r2SCAN meta-GGA predicts that a (100)-oriented surface of Sc$_2$VO$_4$(AsO$_4$) [I$\bar{4}$m2, no. 119] (top layer 2 O, then Sc$_2$VO$_4$As, from the bulk band edges) has a CBM depth below vacuum of 4.69 eV.

HSE06 hybrid DFT gives the (100) surface of RuSbAs [Pmn21] (ending in half a plane of RuSbAs over RuSbAs, from the bulk band edges) a CBM depth below vacuum of 4.00 eV.